DFT results

We ran HSE06+D3(BJ) on a vacant O site near the amorphous HfO$_2$/monolayer MoS$_2$ interface (5.2 Å into the amorphous HfO2 from interface 1, at a site bonded to 4 Hf) (remark: one site in one model; shallow levels aren't counted; a nearby site is lower; a lower state of another sort isn't counted; a lower structure may be missing) and found that its stable charge state across the band gap of monolayer MoS$_2$ is 2 e.
When the transition state of the gas-phase ligand exchange Co(acac)2 + AlH3 → CoH(acac) + AlH2(acac) (quartet path, step 2 of 2; acac: acetylacetonate) is calculated with ωB97X-D3(BJ), the d(Co–O) for the bond broken by the reaction is 2.11 Å, the Mayer bond order of the reaction's scissile Co–O bond is 0.25, the d(Al–H) for the bond broken by the reaction is 1.71 Å, the Mayer bond order of the reaction's scissile Al–H bond is 0.59, the r_Co–H (bond formed during the reaction) is 1.78 Å and the Mayer bond order (MBO) of the Co–H bond created during the reaction is 0.39.
We ran r²SCAN+rVV10 on an α-In$_2$Se$_3$-type Ga$_2$S$_3$ monolayer (at -4% biaxial strain, uniform polarization reversal at fixed lattice, starting with the fourfold metal below and sixfold above, s is the path length over all atoms) (remark: not checked against measurements) and found that its height of the middle anion above the metals' mean at s = 2.17 Å is 0.00 Å.
When rhenium in an interstitial position in diamond cubic elemental silicon (in its lowest form at each charge) is calculated with DD-r²SCAN, the principal value of the isotropic elastic dipole tensor, P, for q = +1 and E$_F$ = E$_{VBM}$ (positive = expansive) is 1.2 eV.
We ran rev-vdW-DF2 on CH$_2$CH$_2$OH(a) → CH$_2$CHOH(a) + H(a) on the Rh(111) facet and found that its length of the breaking C-H bond in the transition state is 1.50 Å, its modulus of the imaginary harmonic frequency of the transition structure on a rigid slab is 827 cm⁻¹, its net adsorbate charge at the transition state from Bader analysis is -0.06 e and its ΔE$_{ZPE}$‡ for the forward reaction is -0.16 eV.
We ran HSE06 on the oxygen–hydrogen complex (O$_{i}$–H$_{i}$) in corundum (aluminum(III) oxide) (in its lowest form at each charge) (remark: not checked against measurements) and found that its lowest principal elastic dipole moment at charge -1 and E$_F$ = E$_v$ (positive sign: defect expands the lattice) is 10.6 eV, its second-largest principal value of the elastic dipole tensor P$_{ij}$ at q = -1 with the Fermi level at the valence band edge (positive sign for expansion) is 17.5 eV and its maximum eigenvalue of the elastic dipole tensor P$_{ij}$ for q = -1 and E$_F$ = E$_{VBM}$ (positive = expansive) is 33.1 eV.
When an O atom (of a hydroxyl; neighbours Ga at 2.04 Å (which has 5 O), In at 2.28 Å (5 O), In at 2.34 Å (6 O); H at 0.979 Å; 0.98 Å from the defect) at interstitial H (charge +1; as a hydroxyl; nearest metals Ga at 2.5 Å, Zn at 2.6 Å, In at 2.7 Å, In at 2.9 Å and In at 3.1 Å) in amorphous mixed oxide of indium, gallium and zinc in the atomic proportions 3:1:1 is calculated with r²SCAN ΔSCF (remark: a learned potential made the glass; without the cell's charged background, about 0.2 eV higher per unit of positive charge), the O 1s chemical shift in binding energy, referenced to the average of all O sites in the defect-free film is 2.02 eV.
When magnesium on the silicon site in α-quartz silicon(IV) oxide (charge -1, spin 1/2, about C1 symmetry, nucleus: Si with 4 O at 1.60 to 1.62 Å, 3.5 Å from the atom with the most spin) is calculated with HSE06 (remark: HSE06, which gave the structure, may spread the hole too far; the isotropic part lacks core polarization), the ²⁹Si isotropic hf coupling (A$_{xx}$ + A$_{yy}$ + A$_{zz}$)/3 is 1.88 MHz and the A$_{dip}$(²⁹Si) (A∥ = A$_{iso}$ + 2A_dip) is -0.37 MHz.